Simulation summary

r²SCAN+rVV10 gives TaBr5 on the (101) face of low-cristobalite SiO2 bearing 4.9 single silanol groups per nm² (0.61 intact molecules per nm²) (remark: this method missed its lab check) an adsorption energy (negative if bound) of -1.11 eV.